We ran DFT (LDA) on Co$_7$In (space group Fm-3m, No. 225) (at 7.5 GPa) and found that its net magnetic moment is 1.1 μB/atom.